DFT results

Crystal & Case & Theory & Remark & Result \\
\hline
bare Ge(111)-(2×2) surface with adatoms & reaction Sb(CH3)3(g) → Sb(CH3)2* + CH3* (dissociative adsorption; Sb(CH3)2 goes to the Ge adatom and CH3 to the Ge rest atom) at an adatom and the nearest rest atom (bare Ge and bare Ge), 1.66 nm² supercell & rev-vdW-DF2//r²SCAN+rVV10 & r2SCAN+rVV10 missed its lab check on barriers; a higher saddle may lie on the way; a spin crossing wasn't calculated; its electronic state is in doubt & activation energy from the adsorbed state 1.26 eV; transition state energy with respect to the isolated reactants 0.67 eV; activation energy of the reverse reaction 1.96 eV; overall energy barrier (largest rise from any state to a later one) 1.26 eV \\
Si(100)-2×1 with both atoms of every dimer capped by a single H & reaction Si-H* + Cu(dmap)2 → Si-Cu(dmap)* + Hdmap (ligand exchange on a hydrogen-ended surface; dmap = 1-dimethylamino-2-propoxo), 1.18 nm² supercell & HSE06-D3(BJ)//r²SCAN+rVV10 with a ωB97M-V cluster correction & not checked against measurements; a lower path may exist; crowded by its periodic images; the saddle may be that of another motion & activation energy from the adsorbed state 0.62 eV; transition state energy with respect to the isolated reactants -0.17 eV; reverse reaction barrier relative to the adsorbed product state 0.60 eV \\
α-cristobalite SiO2(101) with 4.9 single silanols per nm² & reaction O-H* + O-SiH2(NEt2)* → (O)2SiH2* + HNEt2 (later ligand exchange; following O-H* + SiH2(NEt2)2 → O-SiH2(NEt2)* + HNEt2; the grafted Si is bonded to one O of the surface), 1.63 nm² cell & r²SCAN+rVV10 & this method missed its lab check on barriers & reaction barrier 0.63 eV; activation energy of the back reaction from an intermediate 0.92 eV \\
a-Si$_{3}$N$_{4}$ surface model with 4.3 NH$_{2}$ sites and 4.3 NH sites per nm² & etch step (*N)SiF3 + H2O(g) → *NH + SiF3(OH)(g) (H2O breaking the last Si-N back bond; once the site has reacted with 2 HF), Si center with bond distances of 1.58, 1.58 and 1.58 Å to F and 1.67 Å to N before reaction, 1.67 Å bond cleaved, 1.16 nm² simulation cell & RPBE//r²SCAN+rVV10 & r2SCAN+rVV10 missed its lab check on barriers; a lower path may exist; its edge-sharing tetrahedra may be unusually reactive; one patch of a glass that a learned potential made; one site of one small amorphous model; the surface is metastable, as it has a lower form & activation energy from the adsorbed state 1.37 eV; barrier height relative to the separated reactants 1.33 eV; activation energy of the reverse reaction starting from the adsorbed products 1.80 eV \\